DFT results

LDA predicts that monoclinic P21/c ZrO2 with 6.25% cation-site Y doping and 1.56% of O sites vacant for charge compensation (epitaxially strained to the (111) plane of the polar phase at +1% biaxial strain, in its own lowest-energy orientation, single Zr30Y2O63 SQS) (remark: not checked against measurements) has a shortest edge length of the pseudo-cubic unit cell of 4.932 Å, an intermediate-length cell edge in the pseudocubic setting of 5.062 Å and a longest pseudocubic axis of 5.280 Å.

r2SCAN gives a defect pair of a Zr dopant on a Si site and a native O interstitial (Zr_Si–O_i) in α-quartz SiO2 (P3221) (charge state -2) a Bader charge of one O atom 0.6 Å from the defect center of -1.50 e, a Bader charge of one Si atom 1.4 Å from the defect center of 3.21 e, a Bader charge of one O atom 2.2 Å from the defect center of -1.62 e, a Bader charge of one O atom 2.3 Å from the defect center of -1.44 e, a Bader charge of one O atom 2.6 Å from the defect center of -1.61 e and a Bader charge of one O atom 2.7 Å from the defect center of -1.51 e.

PBE0-D3(BJ)//ωB97X-D3(BJ) gives the gas-phase dissociative electron attachment e⁻ + HNsBu2 → CH3CH2CH(CH3)NHC(CH3)CH2CH3 + H⁻ (parent molecule: di-sec-butylamine) (remark: not checked against measurements) a thermochemical threshold at 0 K of 3.03 eV.

r2SCAN+rVV10//rev-vdW-DF2 gives the reaction MoH2Cp2* + O* → MoH2(cyclo[CCHCHCHCH])(Cp)* + OH* on Mo(110) precovered with 11.4 O per nm² (1.75 nm² surface supercell) (remark: the same calculation in rev-vdW-DF2 missed its lab check on clean surfaces' barriers; the layer has a lower arrangement that the search missed; the layer rearranges into a higher form than its reference, and a lower one may exist; it binds differently on the clean surface; the clean surface's cell may differ in width) a ΔE_a,app (covered − clean), with gas-phase reference states of 3.30 eV.

LAK gives Zr2Cd (I4/mmm) (r2SCAN-relaxed structure) a ⟨v_F⟩ of 4.70 ×10⁵ m/s.

PW6B95-D3(BJ)//ωB97X-D3(BJ) gives the product complex of the gas-phase reaction Si(CH3)3(OCH3) + Si(O)(OSiH3)3 → Si(CH2)(CH3)2(OCH3) + Si(OH)(OSiH3)3 (doublet; second reactant: a molecular model of a non-bridging oxygen, which is an Si-O radical; surface modeled: silica) (remark: not checked against measurements) a 298 K enthalpy referenced to the isolated reactants of -123.7 kJ/mol.

r2SCAN on HSE06 geometries gives a defect pair of a H interstitial and a H interstitial (H_i–H_i) in A-type La2O3 (charge -1, spin 1/2, about C2 symmetry, nucleus: H with 6 O at 2.55 to 2.56 Å and 6 La at 2.63 to 2.66 Å, part of the defect, 3.96 Å from the atom with the most spin) (remark: this charge is never the stable one) an isotropic hyperfine constant a of the ¹H nucleus of 1.74 MHz, a ¹H anisotropic hyperfine constant b (A∥ = a + 2b) of 1.05 MHz and a N↑ − N↓ in the atom's Voronoi cell of 0.001 electrons.

RPBE on rescaled rev-vdW-DF2 geometries predicts that substitutional F at the Ti site 5.1 Å below the Si/Ti-terminated Ti5Si3(0001) surface (off-site relaxation of F) (remark: the same calculation in rev-vdW-DF2 missed its lab check on pure metals) has a ΔE for host + HF(g) → host with F replacing one Ti + ½ H2(g) + Ti(s) of 1.96 eV.

r2SCAN+rVV10 predicts that the reaction Hf(NO3)4 → Hf(NO3)3* + NO3* on native oxide of molybdenum, modeled as amorphous MoO3 with 4.1 OH per nm² (1.46 nm² surface unit cell) (remark: not checked against measurements; one patch of a glass that a learned potential made) has a final-state energy with products adsorbed, relative to reactants at infinite separation of 0.05 eV.

DLPNO-CCSD(T)/CBS//B3LYP-D4 plus ωB97M-V/SMD solvation gives the Al-N bond-breaking step in wet etching of AlN (modeled by the Al(OH)2(H2O)-NHAl(OH)2(H2O) cluster) by liquid water (3 extra explicit H2O, pure water, hydrolysis reaction) (remark: this method missed its lab check; the metal has fewer neighbors than in many solids, so may react far more easily than its film; the metal may hold too few waters; ωB97M-V's barriers on metals are below measured ones; forms with a further bridge, which can be much lower, were left out) a Gibbs free energy of activation ΔG‡ at 25 °C for the greatest climb from the reactants or any previously reached minimum of 64.7 kJ/mol and a log10 of the per-bond transition state theory rate in s⁻¹ at 25 °C in pure H2O of 1.5.

harmonic transition-state theory on rev-vdW-DF2 predicts that the bond scission of adsorbed CHOH that gives COH* and H* on iridium (211) (remark: this method missed its lab check on barriers) has a log10 k_fwd (s⁻¹) at 200 °C of 9.7, a log10 k_fwd (s⁻¹) at 300 °C of 10.2, a log10 k_fwd (s⁻¹) at 400 °C of 10.6 and a log₁₀(k_−1/s⁻¹), reverse step, per site with θ = 1 for each reacting adsorbate, T = 300 °C of 4.4.

r2SCAN-D4/SMD//B3LYP-D4 with no outer waters gives the aqueous conversion of [BF(OH)2] (trigonal planar, singlet) to [BF(OH)2(H2O)] (tetrahedral, singlet) (balanced with H2O(l)) (remark: not checked against measurements) a ΔG° at 25 °C of 23.6 kJ/mol.